Simulation summary

compound  system  functional  remark  E$_{frag}$ (4 + 2 atoms, fragments adsorbed) [eV]
a 6-atom Ru cluster on Si(111), with one CH3 on each top Si atom  lowest form found, unreacted with the surface  DFT (PBEsol)  the same calculation in r2SCAN+rVV10 missed its lab check; a much lower form may have been missed; rests on an intact structure that is metastable against reacting with the surface  6.86